Simulation summary

At the PET-MAD (a learned potential) level, the Si diffusion step in non-crystalline SiO₂ with an oxygen monovacancy (O-Si⁴⁺-O route around site 9, Si-O-Si bridges at 118° and 126°) shows an E_final − E_initial for the jump of -0.773 eV and an activation energy for migration of 0 eV. At the PET-MAD (a learned potential) level, Si(001)/SiO₂ interface model B, O migration path NH-Si(4+)-CH₂ (two O replaced by NH and CH₂, around #9, Si-O-Si 137 and 151 deg) shows an E_final − E_initial for the jump of -2.23 eV and an activation energy for migration of 1.54 eV. At the PET-MAD (a learned potential) level, O migration along the Sn–Si²⁺–CH₂ path at the Si(001)/SiO₂ interface, with Sn replacing Si⁰ and CH₂ replacing a host O atom (model A, entry 8, Si–Si bond length 2.39 Å, Si–O–Si angle 136°) shows an E_final − E_initial for the jump of 1.45 eV and an activation energy for migration of 2.66 eV. According to HSE, the platinum jump along Si(IV)-O-Si(IV) in amorphous SiO₂ model A (across bridge 18, Si-O-Si bond angle of 132°) has an E_final − E_initial for the jump of 0.637 eV and an activation energy for migration of 0.922 eV.